MgZnS2 (P-4m2), +2% biaxial strain in the (001) plane by DD-r2SCANH => computed E$_{g}$ 4.3 eV
cadmium mercury zinc telluride (Cd$_{3}$HgZn$_{2}$Te$_{6}$) (No. 8) by HISS => computed E$_{g}$ 1.7 eV